Pd5Ge3 (space group No. 15) by r²SCAN => bulk modulus B 148 GPa